crystal, case, method, remark, desorption energy (E_des) of the etch product [eV]
α-AlF3(11-20) surface, "reaction Al(CH3)2* + F* → Al vacancy + AlF(CH3)2(g) at a top Al atom (originally bonded to 5 F), in-plane supercell area: 1.39 nm2", r2SCAN+rVV10, not checked against measurements; a state may be metastable, 2.73